First-principles data

| crystal | space group | method | calculated band gap [eV] |
|---|---|---|---|
| Ge2PbSi5 | Cm, monoclinic | HSE | 0.5 |
| Cs4HgP2 | R-3m | evGW0@r2SCAN | 1.6 |